[transition-state theory on r2SCAN+rVV10] clean TiN(100), reaction MoOCl4 → MoOCl3* + Cl* at a full inhibitor layer of butylphosphonic acid (bound by BuPO3H2 → PC4H10O3* + ½ H2; 5.6 per nm²), surface cell area 1.78 nm², p = 10 Pa (remark: not checked against measurements; a surface atom is drawn up, over an unknown barrier; each molecule is taken to wait as the bound ion; from a constrained structure, not a true saddle; its electronic state is in doubt; with estimated vibrations): log10 of the reactive sticking coefficient at 400 °C = -40.8
[transition-state theory with Eckart tunneling on ωB97M-V//ωB97X-D3(BJ)] gas-phase ligand exchange Ru(EtCp)2 + AlCl3 → Ru(EtCp)Cl + Al(EtCp)Cl2 (remark: not checked against measurements; in ωB97M-V at 300 °C it's limited by the products' separation, so only an upper bound): log10 of the reaction efficiency k/k_coll at 100 °C in the high-pressure limit = -31.2, log10 of the reaction efficiency k/k_coll at 200 °C in the high-pressure limit = -24.1, log10 of the reaction efficiency k/k_coll at 300 °C in the high-pressure limit = -19.5, log10 of the reaction efficiency k/k_coll at 400 °C in the high-pressure limit = -16.3